{"compound": "Pt2SSe2Te", "space_group": "Cm, no. 8", "system": "antimony substitutional on tellurium (site 2 of 2), 16.7% Sb doping", "method": "rVV10", "DOS near E_F (about ±0.4 eV) [states/eV per atom]": 0.277}
{"compound": "MoW8", "space_group": "I4/mmm, no. 139", "system": "neutral nitrogen interstitial, supercell of 27 atoms", "method": "r2SCAN+SOC", "DOS near E_F (about ±0.4 eV) [states/eV per atom]": 0.486}
{"compound": "Fe2Mn2Ni3", "space_group": "R3m, no. 160", "method": "optPBE-vdW", "DOS near E_F (about ±0.4 eV) [states/eV per atom]": 1.448, "spin polarization around the Fermi energy [%]": -17.94, "maximum local spin moment [μB]": 2.769}
{"compound": "Cu8Li", "space_group": "C2/m, no. 12", "method": "WC", "DOS near E_F (about ±0.4 eV) [states/eV per atom]": 0.286}
{"compound": "CoFeNi4S8", "space_group": "I-4m2, no. 119", "system": "neutral native cobalt interstitial, supercell of 28 atoms", "method": "r2SCAN+rVV10", "DOS near E_F (about ±0.4 eV) [states/eV per atom]": 0.495}
{"compound": "Bi2Ni", "space_group": "Pa-3, no. 205", "system": "arsenic substitutional on bismuth, 1 of 16 replaced", "method": "r2SCAN+SOC", "DOS near E_F (about ±0.4 eV) [states/eV per atom]": 0.517}
{"compound": "HgP2", "space_group": "P-3m1, no. 164", "system": "neutral vacancy on the mercury sublattice, supercell of 27 atoms", "method": "HSEsol", "DOS near E_F (about ±0.4 eV) [states/eV per atom]": 0.017}
{"compound": "Al2Au4CaSc", "space_group": "R-3m, no. 166", "method": "HSE06 hybrid DFT", "DOS near E_F (about ±0.4 eV) [states/eV per atom]": 0.331}
{"compound": "AlFeRu2", "space_group": "R-3m, no. 166", "system": "manganese substitutional on ruthenium, 1 of 16 replaced", "method": "DFT-LDA", "DOS near E_F (about ±0.4 eV) [states/eV per atom]": 0.916, "spin polarization around the Fermi energy [%]": 1.34, "total magnetization of the cell [μB]": 0.481, "maximum local spin moment [μB]": 2.551}
{"compound": "Ga4IrPd3Y2", "space_group": "P-4m2, no. 115", "system": "neutral vacancy on the palladium sublattice (4-fold site), supercell of 30 atoms", "method": "HSE06 hybrid DFT", "DOS near E_F (about ±0.4 eV) [states/eV per atom]": 0.447}
{"compound": "Sc4RhNi2Zn", "space_group": "R-3m", "system": "In substituting for Zn, 1 in 4", "method": "DFT (PBEsol)", "DOS near E_F (about ±0.4 eV) [states/eV per atom]": 0.684}
{"compound": "Pt5Se8Te2", "space_group": "P3m1, no. 156", "system": "neutral vacancy on the selenium sublattice (site 8 of 8), supercell of 45 atoms", "method": "HSEsol", "DOS near E_F (about ±0.4 eV) [states/eV per atom]": 0.213}
{"compound": "HfNi4Pt", "space_group": "F-43m, no. 216", "method": "HSE06 hybrid DFT", "DOS near E_F (about ±0.4 eV) [states/eV per atom]": 0.568}
{"compound": "Pt5PdCu6", "space_group": "P2/m", "system": "Al substituting for Pt (next to 8 Cu and 4 Pt), 1 in 10", "method": "GAM", "DOS near E_F (about ±0.4 eV) [states/eV per atom]": 0.649}
{"compound": "As4CaPd6", "space_group": "P-6m2, no. 187", "method": "DFT (PBEsol)", "DOS near E_F (about ±0.4 eV) [states/eV per atom]": 0.529}
{"compound": "AgAu2Mg4Rh", "space_group": "R-3m, no. 166", "method": "TPSS", "DOS near E_F (about ±0.4 eV) [states/eV per atom]": 0.328}
{"compound": "CoIr2Nb", "space_group": "P4/mmm, no. 123", "system": "iron substitutional on cobalt, 1 of 8 replaced", "method": "vdW-DF-C09", "DOS near E_F (about ±0.4 eV) [states/eV per atom]": 0.696}
{"compound": "Au2Pt", "space_group": "P-3m1, no. 164", "method": "rMS-RPBEl", "DOS near E_F (about ±0.4 eV) [states/eV per atom]": 0.441}
{"compound": "A15 PdTi3", "system": "niobium substitutional on titanium, 1 of 24 replaced", "method": "DFT (PBEsol)", "DOS near E_F (about ±0.4 eV) [states/eV per atom]": 1.264}
{"compound": "CoAl4", "space_group": "I4/mmm", "system": "neutral C interstitial, 25-atom cell", "method": "HSEsol", "DOS near E_F (about ±0.4 eV) [states/eV per atom]": 0.289}
{"compound": "FeHfPd6", "space_group": "P63/mmc, no. 194", "system": "gold substitutional on palladium (site 2 of 2), 1 of 24 replaced", "method": "DFT-LDA", "DOS near E_F (about ±0.4 eV) [states/eV per atom]": 0.653, "spin polarization around the Fermi energy [%]": -34.10, "total magnetization of the cell [μB]": 15.92, "maximum local spin moment [μB]": 3.214}
{"compound": "Au2Nb3", "space_group": "I4/mmm, no. 139", "system": "vanadium substitutional on niobium (next to 2 Au and 12 Nb), 1 of 15 replaced", "method": "MS2", "DOS near E_F (about ±0.4 eV) [states/eV per atom]": 0.663}
{"compound": "C3Hf4O2Zr2", "space_group": "C2, no. 5", "method": "HSE12s", "DOS near E_F (about ±0.4 eV) [states/eV per atom]": 0.237, "E_mix (ref. Zr6C3O2 and Hf6C3O2, both C2/m) [meV atom⁻¹]": -3.401}
{"compound": "BiNiO6Sr2", "space_group": "I4/mmm, no. 139", "method": "r2SCAN meta-GGA", "DOS near E_F (about ±0.4 eV) [states/eV per atom]": 0.118}